Simulation summary

- freestanding (101)-oriented Hf0.5Zr0.5O2 thin film 6 cation layers thick, cut from the ferroelectric orthorhombic Pca2_1 phase, polar direction c, Hf/Zr/Hf/Zr plane sequence, 1×2 slab cell, O²⁻ addition (positive face) and removal (negative face), 1 of each per 74 Å² cell: r2SCAN on r2SCAN+rVV10 geometries (remark: not checked against measurements) surface energy (mean of both faces) 1.79 J/m², energy relative to the bulk monoclinic (P21/c) phase 740.6 meV per cation, energy of the crystal that it was cut from relative to the bulk monoclinic (P21/c) phase 54.6 meV per cation, energy change from the bare film (per pair of charges put on the faces, negative if favorable) -0.663 eV, vacuum level at the polarization's positive face minus that at its negative face 0.58 eV
- AlI2* on Cu(111): rev-vdW-DF2 net Bader charge on the adsorbate 0.45 e, work function change on adsorption (one adsorbate per 0.9 nm²) 0.00 eV, highest harmonic wavenumber of the adsorbate 401 cm-1
- chd adsorbed on Rh(111), chd: 1,3-cyclohexadiene: rev-vdW-DF2 zero-point energy change on adsorption -0.03 eV, net Bader charge on the adsorbate -0.11 e, work function change on adsorption (one adsorbate per 1.01 nm²) -0.99 eV, highest harmonic wavenumber of the adsorbate 3029 cm-1
- SiOCN (amorphous, 11 at% H, model formula Si40O40N18C10H14), reaction Si-N + H2 → Si-H + H-N of one molecule with one Si-N bond, single site picked for low TS energy, d(Si–N) = 1.73 Å, attacked Si coordination 2 O + 1 N + 1 C, leaving N coordination 3 Si, ∠Si–N–Si = 107° and 135° from that bond: PBE0-D3(BJ) on r2SCAN+rVV10 geometries (remark: the glass is a bond-switching model; the highest of 2 saddles; the attacked bond doesn't fully break) calculated gap of the cell at Γ (at the transition state) 5.92 eV